Formula & Symmetry & System & Method & a [Å] & Cell length b [Å] & c-axis lattice parameter [Å] & Mass per unit volume [g/cc] & Nearest-neighbor distance averaged over all atoms [Å] & Minimum first-shell distance around Ti [Å] \\
\hline
Ti$_{6}$HfNb$_{2}$In$_{3}$ & Cmmm & -1.2% biaxial strain parallel to (001) & r²SCAN & 4.723 & 14.12 & 6.659 & 7.448 & 2.830 & 2.787 \\